We ran r2SCAN on Gd$_3$AlO(111) (Pm$\bar{3}$m) and found that its E$_{surf}$ is 1.14 J m⁻². When the (401) surface of YMgO (Cmce) is calculated with r2SCAN, the E$_{surf}$ is 0.94 J m⁻². When the (001) surface of La7Nb16N32 (Pm) is calculated with r2SCAN (remark: on the LaN3 side of (001), next to N and Nb), the kinetic barrier to dissociative adsorption of H$_2$ gas with the r2SCAN meta-GGA is 0.19 eV, the r2SCAN TS energy for H$_2$ dissociation relative to the gas-phase molecule and clean surface is 0.19 eV and the final-state energy for H$_2$ dissociation onto adjacent sites (r2SCAN) is -0.41 eV. When Sr$_2$NF(10$\bar{1}$4) (R$\bar{3}$m) is calculated with r²SCAN+rVV10 (remark: about 0.6 eV more on a face of like energy), the VBM depth below vacuum (semi-local functional) is 2.64 eV and the electron affinity at the semilocal level is 0.71 eV. When Ga2TeSe (R3m) is calculated with the study of doping limits (r²SCAN+rVV10, against HSE06's band edges), the Fermi-level limit for hole doping, measured upward from the top of the valence band is -0.87 eV. We ran r²SCAN+D4 on Bi$_6$Mo$_2$O$_{15}$ (C2) and found that its volume per atom is 15.5 Å³/atom. When Sr$_3$TiO$_5$(101) (P4/ncc) is calculated with r2SCAN (remark: on (101), C next to Sr, H to O), the final-state energy for CH$_4$ dissociation onto adjacent sites (r2SCAN) is -0.40 eV. We ran r2SCAN on Co$_5$Ga (P4/mmm) and found that its net spin moment is 1.41 μB per atom. When Th5Ge3 (P63/mcm) is calculated with r2SCAN, the average formation energy E$_f$ for a vacancy set is 1.76 eV. When Ni10In2Pb3Sn4Ge10 (Amm2) is calculated with PBEsol, the mass density is 8.40 g/cm^3 and the DOS at E$_F$ is 0.42 per eV per atom. When interstitial F in Al2Si2O7 (P21/c) is calculated with the study of a defect (r²SCAN, against HSE06's band edges), the ΔH$_f$ of the defect at E$_F$ = E$_{VBM}$ + E$_g$/2 in its most favorable growth limit is 3.10 eV and the mid-gap formation enthalpy ΔH$_f$ of the F interstitial (Δμ_F = 0 relative to the element) is -0.05 eV. We ran r2SCAN on BaRu$_2$B$_2$ (I4/mmm) and found that its volume per atom is 18.1 Å³/atom. We ran r2SCAN on TaRe$_2$ (I4/mmm) and found that its volume per atom is 15.8 Å³/atom. We ran r2SCAN on Hf2Zr6C7 (P4332) and found that its net spin moment is 0.00 μB per atom. We ran r2SCAN on the (105) surface of LaHf2Ir2 (I4/mmm) and found that its WF is 3.29 eV. When W$_2$Te$_3$Se(0001) (P6$_3$/mmc) is calculated with r²SCAN+rVV10, the ionization potential is 4.89 eV. We ran r²SCANh on Mg7Be8InS16 (P2) and found that its theoretical electronic band gap is 1.86 eV. We ran HSE06 on ScOI (P6$_3$/m) and found that its theoretical electronic band gap is 3.52 eV. We ran r²SCAN+rVV10 on Cs$_2$NbI$_4$F$_2$ (I4/mmm) and found that its mass density is 4.28 g/cm^3, its E$_{hull}$ (compound itself excluded from the hull) is 20 meV/atom and its cohesive energy E$_c$ is 3.66 eV per atom. We ran r²SCAN+rVV10 on BaHgSe$_2$(100) (I4/mcm) and found that its E$_{surf}$ is 0.45 J m⁻². When Ta$_4$C$_3$(0001) (R3m) is calculated with r2SCAN, the E$_{surf}$ is 2.81 J m⁻². When CrTi2O6 (I41/amd) is calculated with r2SCAN, the volume per atom is 11.1 Å³/atom. We ran r²SCAN+D4 on Li$_6$AlTa$_{24}$Se$_{49}$ (Cm) and found that its E$_{exfol}$ is 5.2 meV/Å² and its exfoliation energy E$_{exf}$ (dispersion term omitted) is 1.4 meV/Å². We ran r2SCAN on ThB$_4$O$_8$(310) (C2/c) and found that its E$_{surf}$ is 0.98 J m⁻². When type-I clathrate Ge(110) is calculated with r2SCAN, the E$_{surf}$ is 1.00 J m⁻². Experimentally, Ge (Fd-3m) has a surface energy of 1.06 J/m² ({111} implied). When KF (P6$_3$/mmc) is calculated with r²SCAN+rVV10, the formation energy is -2.95 eV per atom. In the lab, KF (cubic, Fm-3m) shows a formation enthalpy of -566.1 kJ/mol, or -2.934 eV/atom (298 K). We ran HSE06 on Sr$_3$BiI$_3$ (Pm$\bar{3}$m) and found that its theoretical minimum direct energy gap is 1.85 eV and its theoretical band gap with SOC is 1.34 eV. We ran r²SCAN+rVV10 on Pb$_7$GdTh$_8$SeCl$_{47}$ (P1) and found that its modulus of rigidity is 12 GPa and its Young's modulus E is 31 GPa. When TmZrGa4 (Imm2) is calculated with r2SCAN, the modulus of rigidity is 66 GPa and the Young's modulus E is 164 GPa. We ran PBEsol on KNb2O4 (Pmmn) and found that its mass density is 4.79 g/cm^3, its E$_{hull}$ (compound itself excluded from the hull) is -6 meV/atom and its DOS at E$_F$ is 0.54 per eV per atom. We ran r2SCAN on SrCaMgTeO$_6$(10$\bar{1}$) (Pc) and found that its E$_{surf}$ is 1.44 J m⁻². When a neutral oxygen-site vacancy (VO) in Ba$_2$SrLa$_2$Cu$_2$Ti$_3$O$_{15}$ (Pma2) (O-rich conditions) is calculated with r²SCAN+U, the formation energy E$_f$ is 0.76 eV.